Calculated properties

| compound | space group | method | ħω_p [eV] | √⟨v_F²⟩ [×10⁵ m/s] | ρ0λ product [×10⁻¹⁶ Ω m²] | minimum plasma frequency [eV] | maximum Drude plasma frequency [eV] | resistivity–mean free path product along the best axis [×10⁻¹⁶ Ω m²] |
|---|---|---|---|---|---|---|---|---|
| Sc₂CBi | #194 | DFT (r2SCAN) | 4.34 | 7.02 | 22.2 | 1.29 | 5.23 | 15.6 |
| ε-HfH₂ | #139 | DFT (r2SCAN) | 4.10 | 6.01 | 18.5 | 4.10 | 4.11 | 18.0 |
| nickel tin germanide Ni₉Sn₂Ge | #123 | DFT (r2SCAN) | 1.79 | 1.74 | 33.2 | 1.56 | 1.90 | 30.3 |
| Mg-In-Bi compound Mg₄In₅Bi₂ | #2 | DFT (r2SCAN) | 4.86 | 7.81 | 17.4 | 4.15 | 5.69 | 13.3 |
| magnesium nickel germanide MgNi₉Ge₂ | #123 | DFT (r2SCAN) | 2.75 | 2.24 | 17.8 | 2.42 | 2.90 | 16.5 |
| VNi12Sb3 | P4/mmm | DFT (r2SCAN) | 2.87 | 2.25 | 15.0 | 2.33 | 3.10 | 13.2 |
| Sr-Pd-Tl compound SrPd₃Tl₂ | #191 | DFT (r2SCAN) | 4.97 | 10.0 | 21.6 | 2.71 | 7.70 | 9.68 |
| Sr-Au-Al compound Sr₂Au₃Al₅ | #72 | DFT (r2SCAN) | 4.25 | 5.92 | 17.3 | 3.93 | 4.45 | 15.0 |